First-principles data

* Si(100)-(2×1), with one OH and one H on each dimer, and every OH on the same side of the row, Al atom (bonded to 3 C, and to O of the surface) of intact adsorbed AlEt3, coverage 0.85 per nm²: HSE06 ΔSCF on r2SCAN+rVV10 geometries (remark: not checked against measurements) Al 2p3/2 binding energy shift with respect to Al bound to 3 C in gas-phase triethylaluminum -2.43 eV
* OH- and NH-terminated β-Si3N4(0001) (6.0 OH/nm², 6.0 NH/nm²), reaction O-H* + Hf(MeCp)2Me2 → O-Hf(MeCp)Me2* + MeCpH (Hf(MeCp)2Me2 = dimethylbis(methylcyclopentadienyl)hafnium), 1.50 nm² cell, gas at 10 Pa: transition-state theory on r2SCAN+rVV10 (remark: this method missed its lab check on sticking probabilities; a lower path may exist; the slab has a lower form; with estimated vibrations) log10 of the net turnover frequency in s⁻¹ at 150 °C, neglecting competing reactions -13.5, log10 of the net turnover frequency in s⁻¹ at 250 °C, neglecting competing reactions -11.2, log10 of the net turnover frequency in s⁻¹ at 350 °C, neglecting competing reactions -9.7, log10 of the net turnover frequency in s⁻¹ at 450 °C, neglecting competing reactions -8.6
* gaseous MoO2Cl, 10 Pa in 100 Pa of N2: unimolecular rate theory on CCSD(T)//PBE0-D3(BJ) (remark: the same calculation in ωB97M-V missed its lab check on main-group rates; a large T1 diagnostic) log10(k_max / s⁻¹) for total one-step unimolecular decomposition at 100 °C, with k_max an upper bound -47.7, log10(k_max / s⁻¹) for total one-step unimolecular decomposition at 200 °C, with k_max an upper bound -34.9, log10(k_max / s⁻¹) for total one-step unimolecular decomposition at 300 °C, with k_max an upper bound -26.7, log10(k_max / s⁻¹) for total one-step unimolecular decomposition at 400 °C, with k_max an upper bound -20.9
* low-density amorphous InGaZnO4 (5.53 g/cm³), Ga atom (bonded to 4 O; 3.36 Å from the defect) at interstitial H (charge +1; as a hydroxyl; nearest metals Zn at 2.4 Å, Zn at 2.5 Å, Zn at 2.7 Å, In at 3.1 Å and Ga at 3.4 Å): LAK on r2SCAN geometries (remark: such values missed their lab check; a learned potential made the glass; includes a lasting rearrangement of the glass) C_Q(⁷¹Ga) -19.4 MHz
* NCO⁻ + Ga(NCO)2 fragmentation channel in DEA to gaseous Ga(NCO)3: PBE0-D3(BJ)//ωB97X-D3(BJ) (remark: not checked against measurements) thermochemical threshold E_th(0 K) 0.72 eV
* AsOBr⁺ formation from gas-phase AsOBr2 (e⁻ + AsOBr2 → AsOBr⁺ + Br + 2e⁻): PBE0-D3(BJ)//ωB97X-D3(BJ) (remark: not checked against measurements) thermochemical threshold E_th(0 K) 11.36 eV
* the gas-phase dissociative electron attachment e⁻ + Bi(OMe) → Bi + OCH3⁻: r2SCAN-D4//ωB97X-D3(BJ) (remark: not checked against measurements) thermochemical threshold E_th(0 K) 0.70 eV
* amorphous Al2O3 with 7.2 OH per nm², chlorotrimethylsilane adsorbed, 1.11 nm² cell, gas at 10 Pa: transition-state theory on r2SCAN+rVV10 (remark: not checked against measurements; one patch of a glass that a learned potential made; the slab has a lower form) log10 of the equilibrium site occupancy (fraction of sites) by the intact molecule at 250 °C, neglecting reactions -6.4
* bare (-111) surface of monoclinic HfO2, Hf atom (bonded to 4 N, and to 2 O of the surface) of intact adsorbed Hf(NEtMe)4, coverage 0.76 per nm²: r2SCAN ΔSCF on r2SCAN+rVV10 geometries (remark: its lab check passed, but had no case like this; less sure for a transition metal in a compound) Hf 4f7/2 core-level shift with respect to the substrate line -0.91 eV, initial-state contribution to the Hf 4f7/2 core-level shift relative to the substrate peak -0.85 eV, final-state term of ΔE_B(Hf 4f7/2) relative to the substrate peak -0.06 eV
* product complex of the gas-phase ligand exchange TiCl4 + Al(N(CH3)2)3 → Ti(N(CH3)2)Cl3 + Al(N(CH3)2)2Cl, singlet: PW6B95-D3(BJ)//ωB97X-D3(BJ) (remark: not checked against measurements) enthalpy minus the summed enthalpies of the isolated reactants, all at 298 K -206.6 kJ/mol
* dissociation of adsorbed cyclo[C(CH2CH3)(SiI2)CHCHCHCH] into adsorbed EtCp and SiI2 on the Ru/Si-terminated (110) surface of CsCl-type RuSi: harmonic transition-state theory on r2SCAN+rVV10//rev-vdW-DF2 (remark: the same calculation in rev-vdW-DF2 missed its lab check on barriers) log10 k_f(200 °C) in s⁻¹ -0.7, log10 k_f(300 °C) in s⁻¹ 1.6, log10 k_f(400 °C) in s⁻¹ 3.2, log10 of the reverse rate constant in s⁻¹ at 300 °C, per site at unit coverages 4.8
* Y_i in amorphous Ta36Si14N50, relaxed from the largest voids, mean over sites: RPBE on r2SCAN geometries (remark: the same calculation in r2SCAN missed its lab check; a learned potential made the glass; the glass settled further at some sites; other atoms move most in some hops; single hops understate the barrier to diffusion) min E_m (single hop) 2.38 eV, solution energy at the transition state of the lowest-barrier hop (bulk Y reference) 0.65 eV